Computed values

Calculations on oxygen vacancy with 2 incorporated hydrogen atoms near the interface of amorphous HfO₂ on amorphous In₃GaZn₂O₈ (0.5 Å deep in a-In₃GaZn₂O₈, measured from interface 1) with TASK (remark: one site in one model; shallow levels aren't counted; the passivant doesn't stay bonded at the defect; a nearby site is lower; a lower state of another sort isn't counted; includes a wider rearrangement of the stack) yield a most stable defect charge state with the Fermi energy at the amorphous In₃GaZn₂O₈ valence-band edge of 4 e and a stable charge state at the CBM of amorphous In₃GaZn₂O₈ of 2 e.